Simulation summary

ZrO2:La,Mo (6.25 and 3.12 cat%, respectively) in the monoclinic P21/c phase, unstressed, disorder represented by a single Zr29La2MoO64 quasirandom cell by r2SCAN+rVV10 -> monoclinic angle β 98.7 degrees, volume per cation site 35.63 Å3